Simulation summary

formula & space group & case & method & remark & result & experiment \\
\hline
NaGaS2 & No. 122 & at the lattice parameters of AgGaS2 & PET-OMat-S (machine-learned potential) & - & bulk modulus 60 GPa & - \\
CaIrGaSn & Cmc21 & at 0.5 GPa & DFT-r2SCAN & - & longest distance from Ga to its first shell of neighbours 3.241 Å; change in volume -0.655 % & - \\
RePtS3Se & No. 156 & - & rVV10 & - & volume 19.8 Å³ per atom & - \\
CoIr2Si4 & No. 12 & - & optPBE-vdW & - & calculated band gap 0.00 eV & - \\
C3Cl3N3 & No. 15 & - & r2SCAN+D3(BJ) & doubtful & hole mass (harmonic mean over directions) 1.771 m_e & - \\
Sc2In2BN5 & No. 160 & - & mBJ & - & hole mass (harmonic mean over directions) 0.824 m_e & - \\
Cs2SnF6 & No. 225 & - & DFT-PBEsol & - & Poisson's ratio (Hill average) 0.330; longitudinal speed of sound in a polycrystal 2.276 km/s; transverse speed of sound in a polycrystal 1.147 km/s; elastic Debye temperature 138.7 K & - \\
Mg2HfBiO6 & No. 146 & (0001) in-plane biaxial strain of +2.4%, no out-of-plane cell relaxation & DFT-r2SCAN & - & density of states within about 0.2 eV of the Fermi level 0.480 states/eV per atom; mean in-plane stress, positive in tension 8.219 GPa & - \\
Ti2InN MAX phase & - & biaxially strained by +1.5% in the (0001) plane & DFT-r2SCAN & - & calculated band gap 0.00 eV & unstrained Ti2InN (Cr2AlC type, P63/mmc): band gap 0 eV (a metal, no gap) \\
NiVGe & No. 139 & at the lattice parameters of TiVGe & OFR2 & - & density of states within about 0.2 eV of the Fermi level 1.025 states/eV per atom & - \\
CoAu2Pd & P4/mmm & - & DFT-r2SCAN & - & density of states within about 0.2 eV of the Fermi level 0.387 states/eV per atom; mean Fermi velocity 5.834 10⁵ m/s; spin polarisation near the Fermi level -13.19 %; largest spin moment on one atom 2.056 μB & - \\
ZrAgF6 & No. 225 & - & r2SCAN-L & - & calculated band gap 0.00 eV & - \\